Calculated properties

Task: estimate the hybrid DFT (HSE06) result for the (0001) surface of Ta4Mo3 (R-3m) (13.1 Å film).
Answer: DOS near EF (about ±0.2 eV) 0.700 states/eV per atom

Task: estimate the r²SCAN+rVV10 result for a neutral N vacancy (site 2 of 7) in YSc5InN7 (R3m) (42-atom cell, from the pure elements).
Answer: formation energy E_f 4.2 eV

Task: estimate the DFT (PBEsol) result for inverse perovskite Ba3PbO (Pm-3m).
Answer: speed of sound (longitudinal, polycrystalline) 3.388 km/s, transverse elastic wave velocity in the polycrystal 2.022 km/s and ΘD (elastic) 209.9 K

Q: What does DFT (r2SCAN) give for V3Cr5C4O4 (Cm) (remark: doubtful: the cells may be in different spin or electronic states, so their differences needn't come from the stated change)?
A: The DOS near EF (about ±0.4 eV) is 0.365 states/eV per atom, the spin polarisation in the vicinity of the Fermi level is 5.37 % and the maximum atom-resolved spin moment is 2.487 μ_B.

Q: What does PBEsol+D3(BJ) give for Zn4P2BrCl (I-4)?
A: The ΔEf is -0.4 eV per atom.

Q: What does r²SCAN+rVV10 give for the NbNiSn(110) surface (F-43m, No. 216) (10.5 Å thick layer)?
A: The WF is 4.7 eV.

Q: What does DFT (PBEsol) give for the Ba2Ga3Si(11-20) surface (P-6m2, No. 187) (4.3 Å thick layer)?
A: The surface energy per unit area is 0.8 J/m².

Q: What does DFT (r2SCAN) give for a neutral Pd vacancy (VPd) (site 3 of 3) in Pd3NiSe6 (R3, No. 146) (30-atom supercell)?
A: The mean outward displacement of first-shell atoms from the defect site is -0.096 angstrom and the largest displacement magnitude among host-lattice atoms is 0.252 angstrom.